Computed values

At the DFT-LDA level, Cs2NaAlBr6 (cesium sodium aluminum bromide) (space group Fm-3m) (remark: doubtful) shows an orientationally averaged effective hole mass (harmonic average) of 1.037 m0.